Calculated properties

formula, symmetry, theory, remark, result
Sc6O5, C2/m, DFT-r2SCAN, -, magnetic moment 0.0 μ_B/atom
Sc2MoO5, P21/c, DFT-r2SCAN, -, V/N 11 Å^3/atom
Ta3N2, P-31m, DFT-r2SCAN, -, V/N 12 Å^3/atom
Mg3SnP2Se2, P1, r2SCAN+rVV10, -, formation energy -0.9 eV/atom
CuAuS2, C2/m, r2SCANh, -, calculated minimum vertical gap between the valence and conduction bands 1.61 eV; D_calc 6.50 g cm⁻³; energy relative to competing phases 72 meV/atom
Fe3SI4, P1, r2SCAN+U+rVV10, -, calculated minimum vertical gap between the valence and conduction bands 2.26 eV
Zn5CN2, P1, r2SCAN+rVV10, -, V/N 14 Å^3/atom
Mn4Fe5, I4/mmm, DFT-r2SCAN, -, D_calc 7.33 g cm⁻³; energy relative to competing phases 101 meV/atom; E_coh 3.93 eV/atom; electronic DOS g(EF) 0.87 per eV per atom
Cu2MoO6, C2/m, r2SCAN+rVV10, -, D_calc 4.70 g cm⁻³; energy relative to competing phases 57 meV/atom; E_coh 4.74 eV/atom
YBiCoS5, P-1, r2SCAN+rVV10, -, V/N 20 Å^3/atom
Ti2TcO6, Pnnm, DFT-r2SCAN, -, site magnetic moment (max.) 1.60 μ_B; magnetization 0.00 T; energy change from FM to the most stable non-FM ordering -96 meV per magnetic atom
Au2InSn2Si3, R-3m, DFT-r2SCAN, -, calculated band gap Eg 0.0 eV
LiPb4MnTa5S11, R3m, r2SCAN+rVV10, the magnetic order is undecided, magnetic moment 0.0 μ_B/atom
NiHfS3, Cmcm, r2SCAN+rVV10, -, magnetic moment 0.0 μ_B/atom
In3C2, P2/m, DFT-r2SCAN, -, D_calc 6.15 g cm⁻³; E_coh 4.47 eV/atom; electronic DOS g(EF) 0.28 per eV per atom
CaSiO2, Imma, DFT-r2SCAN, -, D_calc 3.05 g cm⁻³; energy relative to competing phases 370 meV/atom; E_coh 5.65 eV/atom
YHf3N3, P21/m, DFT-r2SCAN, -, magnetic moment 0.0 μ_B/atom
HfTiCr2Mn2, Imm2, DFT-r2SCAN, -, V/N 15 Å^3/atom
CuCoAuSe3, P3m1, "PET-MAD, harmonic, on a structure that the potential relaxed and DFT didn't", -, "frequency of the softest zone-centre optic mode with a machine-learning interatomic potential (negative when imaginary) 44 cm-1; highest Γ-point phonon frequency without LO-TO splitting (machine-learning potential) 294 cm-1; lowest phonon frequency at cell-doubling wavevectors from a machine-learning potential (negative if imaginary) 20 cm-1; wavenumber of the largest imaginary mode from a machine-learned force field (written as negative, 0 if absent) 0 cm-1; upper limit of the phonon spectrum predicted by an ML potential 294 cm-1; ⟨ωph⟩ (ML potential) 169 cm-1"
CsCuGaAt5, P3, r2SCAN+rVV10, -, formation energy -0.6 eV/atom
SrBi2NiSe5, Cmcm, DFT-r2SCAN, -, calculated band gap Eg 0.6 eV
LaYb2N3, P21/m, DFT-r2SCAN, the magnetic order is undecided, site magnetic moment (max.) 0.84 μ_B; magnetization 0.00 T; Fermi-level spin polarization magnitude 0.00 %; energy change from FM to the most stable non-FM ordering -7 meV per magnetic atom
Ga2Te3 (130) surface, Imm2, DFT-r2SCAN, -, surface energy σ 0.2 J/m²
CuCoVO4, Cmcm, r2SCAN+U+rVV10, -, D_calc 5.15 g cm⁻³; energy relative to competing phases 4 meV/atom